First-principles data

Task: estimate the PET-OMat-S+D3(BJ) (machine-learned potential) result for BiSbS2 (P3m1).
Answer: elastic constant C44 20.07 GPa

Q: What does PET-MAD-S 1.6 (machine-learned potential) give for TaNb₆C₇ (R3̄m)?
A: The elastic constant C44 is 171.3 GPa.

Q: What does MACE-MPA-0 (machine-learned potential) give for BaMgS2 (R-3m)?
A: The elastic constant C44 is 28.80 GPa, the Poisson's ratio (Hill average) is 0.329, the longitudinal speed of sound in a polycrystal is 4.633 km/s, the transverse speed of sound in a polycrystal is 2.341 km/s and the elastic Debye temperature is 266.3 K.

Task: estimate the SevenNet-l3i5 (machine-learned potential) result for Fe₂PBr (R3m).
Answer: elastic constant C44 21.02 GPa, Poisson's ratio (Hill average) 0.340, longitudinal speed of sound in a polycrystal 4.100 km/s, transverse speed of sound in a polycrystal 2.018 km/s and elastic Debye temperature 262.4 K